DFT results

DFT-HSE06 run on Ti₂CO₂ (I4̄m2) finished: calculated direct gap E_g,dir = 1.797 eV
DFT-PBE run on MgCdZnS3 (P3m1) finished: calculated direct gap E_g,dir = 1.647 eV
PBE0 run on SnZrS₂Se₂ (P3m1) finished: calculated direct gap E_g,dir = 2.289 eV
GW (G0W0@PBE) run on Ga2PAs (Cm), -1% biaxial strain in the (100) plane finished: calculated direct gap E_g,dir = 2.008 eV [observed: GaP0.5As0.5 (alloy, F-43m): smallest direct gap = 2.04 eV (polycrystal, 1e+17 carriers per cm³, 300 K, electroreflectance)]